Calculated properties

[ωB97M-V//r2SCAN+rVV10] a-InGaZnO₄ with a surface OH coverage of 6.9 per nm², reaction O-H* + Hf(OtBu)4 → O-Hf(OtBu)3* + tBuOH (Hf(OtBu)4 = tetrakis(tert-butoxo)hafnium), slab cell with a surface area of 2.33 nm² (remark: r2SCAN+rVV10 missed its lab check on barriers; includes a rearrangement of the surface; one patch of a glass that a learned potential made; the adsorbed molecule has a nearly broken bond; the slab has a lower form): surface reaction barrier starting from the adsorbed state = 0.33 eV
[r2SCAN+rVV10] H-passivated Si(100)-2×1 with each dimer atom bonded to one H, reaction NiCp2 → NiC10H10* (in which the surface's Si-Si bond parts; NiCp2 = bis(cyclopentadienyl)nickel), slab cell with a surface area of 1.18 nm² (remark: this method missed its lab check on barriers; a spin crossing wasn't calculated; its electronic state is in doubt): surface reaction barrier starting from the adsorbed state = 1.75 eV, energy of the transition state with respect to the separated reactants = 1.26 eV
[rev-vdW-DF2//r2SCAN+rVV10] amorphous HfO2 with 6.7 OH per nm², carrying the product of O-H* + MoCp2H2 → O-MoH(C5H5)2* + H2, reaction MoH(C5H5)2* + H2 → MoH2(C5H5)* + CpH, 1.19 nm² cell (remark: not checked against measurements; a lower path may exist; one patch of a glass that a learned potential made; the reference surface relaxed to a lower form): surface reaction barrier starting from the adsorbed state = 1.80 eV, energy of the transition state with respect to the separated reactants = 1.69 eV
[rev-vdW-DF2//r2SCAN+rVV10] clean Cu(111), reaction C3H7O* + H2 → iPrOH + H* at a full inhibitor layer of isopropanol (bound by iPrOH → C3H7O* + ½ H2; 3.4 per nm²), slab cell with a surface area of 1.48 nm² (remark: r2SCAN+rVV10 missed its lab check on layers' densities and losses): surface reaction barrier starting from the adsorbed state = 0.55 eV, energy of the transition state with respect to the separated reactants = 0.48 eV, reaction energy from the separated reactants to the adsorbed products = -0.30 eV, E(separated products) − E(separated reactants) = 0.18 eV, by-product desorption energy = 0.47 eV
[HSE06-D3(BJ)//r2SCAN+rVV10] alpha-cristobalite SiO₂(101) with 4.9 surface OCH₃ sites/nm², reaction OMe* + MoCl5 → Cl* + MoCl4(OMe), slab cell with a surface area of 1.63 nm² (remark: r2SCAN+rVV10 missed its lab check on barriers; an approximate top, which may be no true saddle): surface reaction barrier starting from the adsorbed state = 1.22 eV, energy of the transition state with respect to the separated reactants = 0.40 eV
[HSE06-D3(BJ)//r2SCAN+rVV10] amorphous Al2O3 with 7.2 OH per nm², reaction GeCl4 → GeCl3* + Cl* (with one of the surface's OH pulled off it and onto the Ge, so that the unit has no bond to the surface), 1.11 nm² cell (remark: r2SCAN+rVV10 missed its lab check on barriers; a lower path may exist; includes a surface proton's move; one patch of a glass that a learned potential made; the saddle may be that of another motion; the slab has a lower form): surface reaction barrier starting from the adsorbed state = 0.91 eV
[r2SCAN+rVV10] clean c-TaN(100), distorted, reaction HfCp(NMe2)3 → C11H22HfN3* + H* (by C-H scission, on the surface's metal atoms; HfCp(NMe2)3 = (cyclopentadienyl)tris(dimethylamido)hafnium), slab cell with a surface area of 1.54 nm² (remark: this method missed its lab check on barriers; a structure isn't fully relaxed; includes a rearrangement of the surface; the ideal slab's distortion is peculiar to this cell): surface reaction barrier starting from the adsorbed state = 1.13 eV
[rev-vdW-DF2//r2SCAN+rVV10] disordered RuO2 layer on Ru(0001), with 3.8 OH per nm² (a model of ruthenium's native oxide), reaction C4H9S* → C4H9* + S* at a full inhibitor layer of butanethiol (bound by BuSH + OH* → C4H9S* + H2O; 3.8 per nm²), 1.57 nm² cell (remark: r2SCAN+rVV10 missed its lab check on layers' densities and losses; its electronic state is in doubt; one patch of a glass that a learned potential made): activation energy Ea = 1.44 eV